Calculated properties

LAK on r2SCAN geometries gives an O atom (bonded to 1 Ga and 3 Zn; 3.17 Å from the defect) at interstitial H (charge -1; as a hydroxyl; nearest metals Ga at 2.3 Å, Zn at 2.5 Å, Ga at 2.8 Å, Zn at 2.8 Å and Ga at 2.9 Å) in amorphous mixed oxide of indium, gallium and zinc in the atomic proportions 1:3:2 (remark: such values missed their lab check; a learned potential made the glass; metals trap two of the electrons, and in HSE06 such forms are almost never as stable as charge +1) a quadrupole coupling C_Q of ¹⁷O of 2.26 MHz.
DD-PBE0 on HSE06 geometries predicts that O(i)-O(i) in 4H-SiC [P63mc] (4H polytype, charge +1, spin 1/2, about Cs symmetry, nucleus: C with 1 O at 1.39 Å and 2 Si at 1.81 Å, with the most spin) (remark: this charge is never the stable one) has an isotropic ¹³C hyperfine coupling a of 95.2 MHz, an axial ¹³C hyperfine coupling b (A∥ = a + 2b) of 73.3 MHz and a net spin on the atom (in its Voronoi cell) of 0.692 electrons.
r2SCAN meta-GGA predicts that wurtzite AlN with Mg on 25% of the cation sites and Hf on 25% of the cation sites (stress-free, one quasi-random Al24Mg12Hf12N48 cell) (remark: not checked against measurements) has a lattice constant a of 3.320 Å and a lattice constant c of 5.021 Å.
scalar-relativistic ωB97M-V gives the isolated neutral Li–Sr diatomic system (state: lowest found, energy reference: free atoms) (remark: not checked against measurements) an interaction energy (2.4 Å apart) of 1.205 eV, an interaction energy (2.6 Å apart) of 0.601 eV, an interaction energy (2.8 Å apart) of 0.212 eV and an interaction energy (3 Å apart) of -0.018 eV.
transition-state theory on r2SCAN+rVV10 gives the reaction O-H* + Hf(NMe2)4 → O-Hf(NMe2)3* + HNMe2 (Hf(NMe2)4 = tetrakis(dimethylamido)hafnium) on disordered RuO2 layer on Ru(0001), with 3.8 OH per nm² (a model of ruthenium's native oxide) (1.57 nm² cell, gas at 10 Pa) (remark: this method missed its lab check on sticking probabilities; a structure isn't fully relaxed; includes a change of the surface's moments; includes a rearrangement of the surface; one patch of a glass that a learned potential made) a Arrhenius activation energy of the reaction from the adsorbed state (250 °C) of 0.48 eV, a log10 of the prefactor of the reaction from the adsorbed state in s⁻¹ (250 °C) of 13.6 and a log10 of the rate constant of the reaction from the adsorbed state in s⁻¹ (250 °C) of 8.9.
HSE06 hybrid DFT gives the point defect B(O) in rhombohedral BaTiO3 [R3m] (remark: this charge state isn't settled) a distance from the B atom to its nearest neighbour, Ti (charge -3) of 1.96 Å and a displacement of the B atom from the lattice site (charge -3) of 0.06 Å.
r2SCAN+rVV10 gives tetragonal (P42/nmc) ZrO2 with C on 3.12% of the cation sites (stress-free, one quasi-random Zr31CO64 cell) (remark: not checked against measurements) a shortest edge of the pseudocubic cell of 5.085 Å, a middle edge of the pseudocubic cell of 5.085 Å and a longest edge of the pseudocubic cell of 5.192 Å.
scalar-relativistic r2SCAN gives the isolated neutral Sr–Xe diatomic system (interaction energy as a fraction of the bare internuclear repulsion, lowest state identified) (remark: not checked against measurements) a screening function (3.75 Å apart) of 1.61e-05, a screening function (4 Å apart) of 1.04e-05 and a screening function (4.4 Å apart) of 4.58e-06.
ωB97M-V/SMD//B3LYP-D4 predicts that the conversion of H2O and SiH2(SiH3)2 to SiH(OH)(SiH3)2 and H2 in an aqueous medium (undissociated species, c = 1 mol/L, pure H2O as implicit solvent only) (remark: checked against only a few measurements) has a Gibbs energy of reaction at 25 °C of -41.3 kJ/mol and an electronic energy of reaction of -28.4 kJ/mol.
HSE06 hybrid DFT predicts that O interstitial in amorphous In-Ga-O (In:Ga = 1:5) (at a site where it rests at charge 0 as a peroxide ion, with O bonded to Ga at 1.88 Å, In at 2.13 Å, and O bonded to Ga at 1.86 Å) (remark: a learned potential made the glass; not checked against measurements, and a related check on crystals missed; a single hole may be bound too weakly; one site in one model) has a transition level below conduction band (0/-1) of 0.91 eV and a transition level above valence band (0/-1) of 2.22 eV.
detailed balance with unit sticking on r2SCAN+rVV10//rev-vdW-DF2 predicts that Ru(chd)(CO)3 adsorbed on Ru(0001) (chd: 1,3-cyclohexadiene) (remark: the same calculation in rev-vdW-DF2 missed its lab check on binding energies) has a log10 of the desorption rate constant in s⁻¹ (200 °C) of -26.0, a log10 of the desorption rate constant in s⁻¹ (300 °C) of -17.9 and a log10 of the desorption rate constant in s⁻¹ (400 °C) of -12.2.
r2SCAN-D4//ωB97X-D3(BJ) gives the MoCl3 + H channel of gas-phase MoHCl3 dissociation (remark: not checked against measurements) a bond dissociation energy at 0 K of 2.50 eV.
r2SCAN+rVV10 predicts that an unsupported 6-cation-layer (001) slab cleaved from ferroelectric o-HfO2 (Pca21) (polar c axis, -1.5% in-plane biaxial strain, unpassivated, face labels refer to the polarization before relaxation) (remark: not checked against measurements; the film left that phase as it relaxed, and what it became depends on the search) has an excess energy per surface area (mean of both faces, relative to the equally strained crystal) of 1.872 J/m², an energy relative to the bulk monoclinic (P21/c) phase without strain of 564.3 meV per cation and a vacuum level at the polarization's positive face minus that at its negative face of 0.00 eV.
r2SCAN meta-GGA predicts that Zr(In)-O(i) in bixbyite In2O3 (charge +1, C1 symmetry, local vibrational mode: the 2nd highest of 2, an asymmetric Zr-O-In stretch) (remark: its lab check passed, but had no case like this; may lie within the host's longitudinal optical band) has a harmonic wavenumber of 658 cm-1 and a harmonic wavenumber (¹⁸O in place of ¹⁶O at the defect's O) of 643 cm-1.
LAK gives Sr2PbGe2 [Cmmm] (r2SCAN structure, axes a < c < b) a mean Fermi velocity of 8.08 ×10⁵ m/s.
PBE0-D3(BJ)//ωB97X-D3(BJ) predicts that the formation of RhHCl2(PF3) from RhCl(PF3) and HCl by gas-phase oxidative addition (remark: the same calculation in ωB97M-V missed its lab check on activation energies) has an activation enthalpy at 298 K (from separated reactants, triplet path) of 17.8 kJ/mol.
ωB97M-V/SMD//B3LYP-D4 gives the second transition state in the aqueous oxidation of the Si-Si bond of Si(OH)3-SiH3 (a cluster model of silicon) by H2O2 (no further explicit waters, etchant at 1 mol/L, multistep oxidation; at this point: Si-O forms, Si-Si breaks, O-O breaks and H transfer) a Si-Si Wiberg bond order (bond to the leaving group) of 0.65, an intrinsic atomic orbital charge on the central Si of 1.62 e and an intrinsic atomic orbital charge on the leaving Si of 0.29 e.
r2SCAN meta-GGA gives Ag dissolved in Ta [Im-3m] (remark: this method missed its lab check on differences between solutes) an equilibrium activation energy of diffusion by vacancies, from its most stable site of 4.04 eV.
RPBE on r2SCAN+rVV10 geometries gives one vanadium atom on a free-standing graphene sheet with a double-vacancy defect (remark: the same calculation in r2SCAN+rVV10 missed its lab check) a binding energy (at its deepest site, against the free atom, positive if bound) of 5.62 eV, an energy relative to the free atom (at the transition state for passing through) of -4.58 eV, an energy relative to an adatom on the pristine sheet (at its deepest site) of -4.96 eV and an energy relative to an adatom on the pristine sheet (at the transition state for passing through) of -3.92 eV.
ωB97M-V/SMD//B3LYP-D4 with 12 explicit outer waters predicts that the formation of dissolved [Cu(C4H4O4)(H2O)5] from [Cu(H2O)6]²⁺ and C4H4O4²⁻ in water with release of H2O (ligand, in any protonation state: succinate) (remark: this method missed its lab check; the method's mean absolute error on like measurements is 1.8 log units) has a log10 of the binding constant at 25 °C of 6.8 and a standard Gibbs energy of reaction at 25 °C of -38.7 kJ/mol.
ωB97M-V//r2SCAN+rVV10 predicts that SiCl4 on the fully Si–OH terminated Si(111) surface (undissociated, 0.87 molecules/nm²) (remark: not checked against measurements; an idealized termination) has an adsorption energy (negative if bound) of -0.35 eV.
r2SCAN meta-GGA predicts that a Zn atom (bonded to 4 O; 2.12 Å from the defect) at an O vacancy (charge +2; the missing O was bonded to 1 Ga and 3 Zn; nearest metals Zn at 2.1 Å, Zn at 2.2 Å, Zn at 2.3 Å, Ga at 2.4 Å and Zn at 3.5 Å) in amorphous Ga-Zn oxide (Ga:Zn = 1:5) (remark: such values missed their lab check; a learned potential made the glass; includes a lasting rearrangement of the glass) has a quadrupole coupling C_Q of ⁶⁷Zn of 35.2 MHz and a field-gradient asymmetry η of 0.60.
r2SCAN meta-GGA gives an O atom (bonded to 2 In, 1 Ga and 1 Zn; 3.20 Å from the defect) at an O vacancy (charge 0; the missing O was bonded to 2 In and 1 Zn; nearest metals In at 1.7 Å, In at 2.0 Å, Zn at 2.6 Å, Ga at 3.4 Å and Ga at 3.7 Å) in InGaZnO4 in the amorphous phase (remark: not checked against measurements; a learned potential made the glass; with the core hole its sign may differ) an initial-state O 1s binding-energy shift (relative to its element's mean in the defect-free film) of -0.03 eV and an initial-state O 1s binding-energy shift (relative to the same atom without the defect) of 0.04 eV.
r2SCAN+rVV10 gives polar orthorhombic (Pca21) ZrO2 ((101) film at +3% biaxial strain, single domain, axis 1 the long one and 3 along the polarization as counted from fluorite) a clamped-ion elastic constant C33 of 411 GPa.